Crystal	Symmetry	System	Theory	Remark	Surface energy [J/m²]
(010) In2Pd8La surface	P-1	6.2 Å thick	HSE	doubtful: it includes the strain energy of another functional's geometry	1.23
(010) Al3Zn surface	C2/m	8.4 Å thick	vdW-DF3-opt1	doubtful: it includes the strain energy of another functional's geometry	1.03
(001) NbTa4C4 surface	I4/m	6.7 Å thick	r²SCAN+SOC	-	1.89
Li2SnF6	P42/mnm	(001) surface, 9.2 Å film	DFT-LDA	-	0.47
(100) Zn4HgSTe4 surface	Imm2	8.5 Å thick	Stillinger-Weber (force field)	-	0.71
(010) CdMgTe2 surface	Cm	4.6 Å thick	PET-OMAD-S+D3(BJ) (machine-learned potential)	-	0.46
(001) MnBiO3 surface	Pnma	10.8 Å thick	BEEF-vdW	doubtful: it includes the strain energy of another functional's geometry	0.71
(010) Hg2CdSe3 surface	Cc	19.5 Å thick	r²SCAN+SOC	doubtful: it includes the strain energy of another functional's geometry	0.27
(010) AlAu surface	Pnma	8.8 Å thick	PET-OMAD-S (machine-learned potential)	-	1.24
(11-20) NbTaC2 surface	R3m	4.6 Å thick	HSE12s+SOC	doubtful: it includes the strain energy of another functional's geometry	3.72
RbKMnF6	F-43m	(110) surface, 11.8 Å film	HSE	-	0.15
(100) B5As3Sb2 surface	C2	11.7 Å thick	DFT-LDA	doubtful: it includes the strain energy of another functional's geometry	1.83
(010) PtRhW surface	Imm2	9.7 Å thick	r²SCAN	-	3.35
(10-10) GaIn2AgSc4 surface	R-3m	7.0 Å thick	optPBE-vdW	doubtful: it includes the strain energy of another functional's geometry	1.23
CsPb2F5	I4/mmm	(100) surface, 11.8 Å film	DFT-LDA	doubtful: it includes the strain energy of another functional's geometry	0.37
(110) Bi3CuO6 surface	P2/m	9.5 Å thick	r²SCAN+D4	-	0.61
RbNiBr3	P63/mmc	(11-20) surface, 10.9 Å film	r²SCAN	not the ground state	0.17
Mo2Ru3Ni	P3m1	(11-20) surface, 6.8 Å film	r²SCAN	-	2.84
(001) scheelite-type LuPO4 surface	-	13.7 Å thick	r²SCAN	-	0.89
(001) Al2AuMg8 surface	Immm	14.3 Å thick	BEEF-vdW	-	0.75
(11-20) In5N3P2 surface	R3m	7.5 Å thick	HSE	doubtful: it includes the strain energy of another functional's geometry	0.60
(010) Ga3In2N3As2 surface	Cm	7.2 Å thick	HISS	doubtful: it includes the strain energy of another functional's geometry	0.63
(001) Te surface	Pm-3m	9.5 Å thick	GGA-PBEsol	-	0.23
(001) CoRh surface	C2/m	12.9 Å thick	GGA-PBEsol	-	2.73
BaPdP	I41md	(100) surface, 4.4 Å film	r²SCAN+SOC	-	0.75
(100) Ga6PAs5 surface	C2	11.9 Å thick	HSE	-	0.67
Sc2Ni2In	P4/mbm	(100) surface, 10.6 Å film	PET-MAD-S 1.6 (machine-learned potential)	-	1.59
(110) Ni2Co3Fe surface	C2/m	9.6 Å thick	HSE12s	doubtful: it includes the strain energy of another functional's geometry	1.51
(100) AlB2As3 surface	I-4m2	3.5 Å thick	GGA-PBEsol	-	0.74
(001) AlAg2 surface	P4/nmm	12.0 Å thick	r²SCAN	-	1.31
(010) Ga2CoMg surface	P2_1/c	3.6 Å thick	TM	doubtful: it includes the strain energy of another functional's geometry	1.59
(001) Pt3Ti2 surface	Cmcm	9.2 Å thick	r²SCAN	-	1.66